DFT results

compound	symmetry	case	theory	result	observed
IrMg₃O₆	R-3	-	r2SCAN meta-GGA	computed direct gap E_g^dir 0.79 eV	-
Al₇Cu₄GeO₁₆	P2/m	-	r2SCAN+U	G-modulus 84 GPa; modulus of elasticity 221 GPa	-
CaFe2O4-type In₂SrO₄	-	-	an optimally tuned hybrid (PBE-based, with a spin-orbit correction)	computed direct–fundamental bandgap difference (optimally tuned hybrid functional) 0.06 eV	-
Ta₂Cr₂O₁₁	R-3m	-	r2SCAN+rVV10	magnetic moment 0.00 μB per atom	-
CuRh₅Sc₂B₂	P4/mbm	-	r2SCAN meta-GGA	formation energy -0.78 eV atom⁻¹	-
Ag₂Se	Pnma	start: HSE06	GW (G₀W₀@HSE06)	computed E_gap 0.25 eV	Ag2Se (P212121): band gap 0.08 eV (293 K)
Rh₆La₃Sb₅	Pmmn	-	r2SCAN meta-GGA	magnetic moment 0.00 μB per atom	-
orthorhombic YLaO₃	Pnma	-	HSE06 hybrid DFT	computed E_gap 6.31 eV	-